- ZrCoPtAl (space group F-43m): BLYP volume 16.4 Å³/atom